DFT results

- Ga<sub>2</sub>In<sub>2</sub>As<sub>3</sub>P (R3m): vdW-DF-cx (remark: doubtful: it includes the strain energy of another functional's geometry) formation energy referenced to the R-3m phases of InGaP<sub>2</sub> and InGaAs<sub>2</sub> 4.299 meV atom⁻¹